Computed values

optB88-vdW//r2SCAN+rVV10 run on a-SiO2 with an OH site density of 4.1 sites/nm², hexanethiol adsorbed, 1.45 nm² cell (remark: not checked against measurements; one patch of a glass that a learned potential made; the slab has a lower form) finished: molecular adsorption energy (negative if bound) = -1.29 eV
r²SCAN run on Pca2_1 HfO2:(Gd,Ce) with 6.25% Gd and 3.12% Ce on the cation sublattice and 1.56% charge-compensating V_O on the O sublattice, stress-free, one quasi-random Hf29Gd2CeO63 cell (remark: not checked against measurements) finished: average high-frequency dielectric constant ε∞ = 4.74
r2SCAN with HSE06 band edges run on BN [F-43m, #216], fluorine interstitial defect (remark: a lower state may be missing; the host's gap may be too narrow) finished: E(+1/0) - E_VBM = 2.84 eV, E_CBM - E(+1/0) = 2.95 eV, E(0/-1) - E_VBM = 3.84 eV, E_CBM - E(0/-1) = 1.95 eV
ωB97M-V//r2SCAN+rVV10 run on β-Si3N4(0001) surface bearing 6.0 NH2 and 6.0 NH per nm², with adsorbed ClF3, coverage 0.67 per nm², reacted: split into F2Cl (unbound) and F (on N), 1 Cl-F bond opened (remark: not checked against measurements; other products may be lower) finished: energy change on reactive adsorption of the gas-phase molecule (negative if exothermic) = -2.10 eV
scalar-relativistic r2SCAN run on As–Bi pair (neutral atoms, isolated), lowest electronic state found, spin-unrestricted finished: mean-square total spin ⟨S²⟩ at a distance of 1.4 Å = 0.00, mean-square total spin ⟨S²⟩ at a distance of 1.5 Å = 0.00, mean-square total spin ⟨S²⟩ at a distance of 1.6 Å = 0.00, mean-square total spin ⟨S²⟩ at a distance of 1.8 Å = 0.00, mean-square total spin ⟨S²⟩ at a distance of 2 Å = 0.00, mean-square total spin ⟨S²⟩ at a distance of 2.2 Å = 0.00
r2SCAN + defect scattering theory run on W [Im-3m, #229], off-center substitutional C at the W site (remark: spin-orbit coupling would change it) finished: residual resistivity per atomic percent in the dilute limit = 12.8 μΩ cm per at.%
RPBE on r2SCAN+rVV10 geometries run on one Cr atom on free-standing monolayer 1H-MoSe2 with a vacancy of one Mo and all its six Se neighbours (remark: the same calculation in r2SCAN+rVV10 missed its lab check; the empty opening is metastable; a lower state that displaces an atom of the sheet isn't counted) finished: binding energy at the most stable site, relative to the free atom (positive = bound) = 4.33 eV, most favourable site energy, adatom on the perfect sheet taken as zero = -3.68 eV
r²SCAN run on amorphous InGaZnO4 of low density (5.53 g/cm³), Ga atom (bonded to 4 O; 3.59 Å from the defect) at interstitial H (charge -1; as H on metal; nearest metals In at 2.0 Å, In at 2.0 Å, Zn at 2.4 Å, Zn at 2.9 Å and In at 3.1 Å) (remark: such values missed their lab check; a learned potential made the glass; usually not the lowest form at this charge) finished: ⁷¹Ga C_Q = 12.4 MHz, quadrupolar asymmetry parameter ηQ = 0.55
r²SCAN run on excess hydrogen atom in a-TiN, mean over cells, without zero-point energy (remark: not checked against measurements; a learned potential made the glass) finished: lowest site solution energy per atom referenced to gaseous H2 = -0.71 eV
harmonic transition-state theory on optB88-vdW//rev-vdW-DF2 run on the reaction SiCl2N(CH3)2* → SiClN(CH3)2* + Cl* on Si-terminated PtSi(011) (axes b < a < c) (remark: the same calculation in rev-vdW-DF2 missed its lab check on barriers) finished: lg(k_fwd/s⁻¹) at 200 °C = 7.4, lg(k_fwd/s⁻¹) at 300 °C = 8.4, lg(k_fwd/s⁻¹) at 400 °C = 9.1, 300 °C reverse rate constant per site at unit coverages, log10(k/s⁻¹) = 5.2
PBEsol ΔSCF on r2SCAN+rVV10 geometries run on pristine (0001) facet of α-phase Al2O3, Cl atom (in Cl2Hf; bonded to Hf, and to Al of the surface; one of 2 alike) of the adsorbed product of the step HfCl3* → HfCl2* + Cl* (earlier: HfCl4 dissociates at its bond to Cl), coverage 0.73 per nm² (remark: its lab check passed, but had no case like this; the product may have lower forms) finished: Cl 2p3/2 core-level binding energy (CLBE, from the surface's pre-adsorption vacuum level, aligned to one measured peak) = 205.14 eV
HISS run on V_O + 2 H near the a-Al2O3/a-InGaZnO4 interface, 2.0 Å into the amorphous Al2O3 from interface 1 (remark: one site in one model; a lower structure may be missing; the passivant doesn't stay bonded at the defect; includes a wider rearrangement of the stack; an unsure charge correction; its depth differs with its charge; not checked against measurements) finished: E_reaction (passivation, H2 reservoir) at EF = E_midgap of amorphous InGaZnO4, negative for exothermic = -3.36 eV